clean Ru(0001), surface Ru atom (bonded to H and 9 Ru, and to N of the adsorbate; 0.1 Å above the adsorbate-free surface's top heavy atom) beside the adsorbed product of the step NH3 → NH2* + H* (NH3 dissociates at a bond to H), coverage 0.99 per nm²; r²SCAN ΔSCF on r²SCAN+rVV10 geometries (remark: the product may have lower forms); Ru 3d5/2 BE (vs. E_F, one-point calibration to experiment): 279.87 eV; Ru 3d5/2 CLS relative to the substrate component: -0.12 eV; initial-state component of the Ru 3d5/2 binding energy shift with respect to the substrate line: -0.08 eV; ΔBE_final(Ru 3d5/2) vs. substrate peak: -0.04 eV